Calculated properties

Within r²SCAN, NaBaAgGeS<sub>4</sub> [#82] is found to have an effective mass of conduction electrons within the a–b plane of 0.69 m_0 and a conduction-band effective mass along c of 0.50 m_0. Within r²SCAN+rVV10, K<sub>2</sub>Ge<sub>3</sub>Te<sub>5</sub> [#12] is found to have an electron effective mass along b of 0.17 m_0, an effective mass of electrons at an angle of 8° to the crystallographic c axis of 0.29 m_0 and an effective electron mass at 8° to the a* axis of 1.5 m_0. C<sub>4</sub>H<sub>8</sub>CaO<sub>10</sub>P<sub>2</sub> [#13] was studied in r²SCAN+rVV10, where its electron effective mass along b equals 13 m_0 and its conduction-band effective mass along c equals 20 m_0. barite-type EuSO<sub>4</sub> was studied in r²SCAN, where its electron effective mass along b equals 0.48 m_0, its electron effective mass along a equals 0.51 m_0 and its conduction-band effective mass along c equals 0.55 m_0. Within r²SCAN, Cs<sub>2</sub>Cd(SeO<sub>3</sub>)<sub>2</sub> [#166] is found to have an effective mass of conduction electrons within the a–b plane of 0.51 m_0 and a conduction-band effective mass along c of 2.6 m_0. Zn<sub>2</sub>As<sub>2</sub>O<sub>7</sub> [#15] was studied in r²SCAN, where its electron effective mass at 7° from [101] equals 0.33 m_0 and its effective electron mass m*<sub>e</sub> (⊥ to that direction) equals 0.35 m_0. Within r²SCAN+U, SrMn2O4 [Pbcm] is found to have a conduction-band effective mass along c of 2.0 m_0, an electron effective mass along a of 3.7 m_0 and an electron effective mass along b of 3.8 m_0. Within r²SCAN, BaCaCuF<sub>7</sub> [#14] is found to have an electron effective mass along a of 12 m_0. Within r²SCAN, SrPt<sub>4</sub>P<sub>6</sub> [#15] is found to have an electron effective mass at 8° from [101] of 0.20 m_0, an electron effective mass along b of 0.42 m_0 and an electron effective mass at 26° from [10−1] of 0.52 m_0. NaCaTmBr<sub>6</sub> [#163] was studied in r²SCAN+rVV10, where its effective mass of conduction electrons within the a–b plane equals 1.0 m_0 and its conduction-band effective mass along c equals 4.9 m_0. Within r²SCAN, CaAcSnN3 [Pmmn] is found to have an electron effective mass along a of 0.16 m_0, an electron effective mass along b of 0.26 m_0 and a conduction-band effective mass along c of 0.70 m_0. SrFeTeO<sub>6</sub> [#5] was studied in r²SCAN+U, where its effective electron mass at 15° to the a* axis equals 1.4 m_0, its electron effective mass along b equals 3.3 m_0 and its effective mass of electrons at an angle of 15° to the crystallographic c axis equals 5.3 m_0. Within r²SCAN+rVV10, Tl3NpBr7 [Cm] is found to have an electron effective mass at 2° from [101] of 8.7 m_0 and an electron effective mass along b of 28 m_0. K<sub>2</sub>InI<sub>3</sub> [#71] was studied in r²SCAN+rVV10, where its electron effective mass along b equals 0.17 m_0, its electron effective mass along a equals 2.1 m_0 and its conduction-band effective mass along c equals 3.1 m_0. Tl<sub>2</sub>AgAl<sub>3</sub>F<sub>12</sub> [#166] was studied in r²SCAN, where its effective mass of conduction electrons within the a–b plane equals 1.1 m_0 and its conduction-band effective mass along c equals 2.4 m_0. Within r²SCAN+rVV10, C<sub>10</sub>H<sub>10</sub>Cl<sub>2</sub>N<sub>2</sub>Si [#2] is found to have an electron effective mass in a direction tilted 3 degrees from the perpendicular to the ab plane of 1.8 m_0, an electron effective mass at 2° from [110] of 5.2 m_0 and an electron effective mass at 4° from [1−10] of 13 m_0.